Q: What does r2SCAN give for MoAl$_2$ (No. 65)?
A: The V/N is 15.0 Å³/atom.